Simulation summary

Al2WMo (C2/m), +2% biaxial strain in the (001) plane, other dimensions held
functional: DFT-r2SCAN
mean distance to the nearest neighbour: 2.721 Å
shortest distance from W to its first shell of neighbours: 2.721 Å
longest distance from W to its first shell of neighbours: 3.298 Å

In2PbP2 (Cmcm)
functional: DFT-PBE
volume: 26.3 Å³ per atom